First-principles data

crystal	symmetry	case	method	remark	result
ZrGe2SiO8	C2	biaxially strained by +1.5% in the (001) plane	DFT (PBEsol)	-	cell parameter a 7.516 Å; b-axis lattice constant 7.458 Å; lattice parameter c 7.469 Å; crystal density 3.114 g/cm3; nearest-neighbor distance averaged over all atoms 1.713 Å; d_min(Ge–first shell) 1.737 Å
In4PAs3	Cmm2	-	DFT (PBE)	-	formation enthalpy -0.2 eV atom⁻¹
CaCu5-type LaCu5	-	-	DFT (PBE)	-	DOS at EF 0.696 states/eV per atom
CdPtBr6	R-3m	-	DFT (PBE)	-	direction-averaged hole mass mh (harmonic mean) 2.349 m_e
HfZrSe4	Pmmn	-	SevenNet-l3i5+D3(BJ) (machine-learned potential)	-	volume per atom 23 Å³/atom
HfZr2O6	Immm	-	DFT-LDA	-	electron effective mass m* 0.76 m_e
Ta6CN2	P312	-	r²SCAN+rVV10	doubtful: it includes the strain energy of another functional's geometry	formation enthalpy -1.0 eV atom⁻¹
Al3B5C	Amm2	-	RPBE	doubtful: it includes the strain energy of another functional's geometry	formation enthalpy 0.1 eV atom⁻¹